First-principles data

Q: What does r2SCAN give for tetragonal Ag2InBS4 (102) (space group I-4) (terminated by S over Ag2InBS2, from the bulk band edges)?
A: The electron affinity is 4.42 eV.